With PBEsol on HSE06 geometries, we obtain for an O vacancy (charge 0; 0.2 Å into the Si0.5Ge0.5 from the interface; nearest its centre are Si at 1.4 Å, Si at 1.4 Å and O at 2.5 Å) in a stack of SiO$_{2}$/Si$_{0.5}$Ge$_{0.5}$(001) strained to Si (remark: atoms' shifts narrowly missed their lab check; one small model of the interface; the alloy is an ordered stand-in) a change in initial-state O 1s binding energy caused by the defect at one atom 3.6 Å from its centre of 0.05 eV, a change in initial-state Ge 2p binding energy caused by the defect at one atom 3.7 Å from its centre of -0.03 eV, a defect-induced initial-state O 1s binding-energy shift averaged over 2 atoms 3.8 Å from the defect center of 0.00 eV, a change in initial-state Si 2p binding energy caused by the defect at one atom 3.8 Å from its centre of -0.05 eV, a change in initial-state O 1s binding energy caused by the defect at one atom 3.9 Å from its centre of 0.05 eV and a change in initial-state Si 2p binding energy caused by the defect at one atom 4.0 Å from its centre of 0.04 eV.

With HISS, we obtain for platinum substituting for aluminum in AlN (M$_{tot}$ = 2 μ_B at q = +1, M$_{tot}$ = 3 μ_B at q = 0) (remark: from an extrapolated curve; such barriers missed their lab check, and real ones can be far lower) a classical hole capture barrier at charge 0 from the configuration coordinate diagram of 0.53 eV.

With r2SCAN+rVV10, we obtain for an isolated slab of 6 cation layers cleaved from bulk rutile TiO$_{2}$ (P42/mnm) along the (110) plane (unpassivated slab, 2×1 in-plane supercell, 1 Ge in place of Ti per 38 Å², dopants in the second cation plane) (remark: not checked against measurements) an avg. effective CN of Ge of 5.9, a mean Ge–ligand bond length of 1.902 Å, a mean QTAIM charge of Ge of 2.56 e and a mean change of the bond vectors well away from the dopants of 0.00 Å.

Calculations on the etch step (*Si)2(*SiH)SiBr + Br2(g) → (*Si)2SiBr2 + *SiHBr (Br2 breaking the Si-Si dimer bond) on H-terminated Si(100)-(2×1) (one H per dimer atom) (1.18 nm² supercell) with r2SCAN+rVV10 (remark: this method missed its lab check on barriers; a lower path may exist; for an etchant aimed at that atom, though a free one may go elsewhere; the molecule's second half may instead land elsewhere or escape) yield an E$_{a}$ (reverse) of 2.48 eV.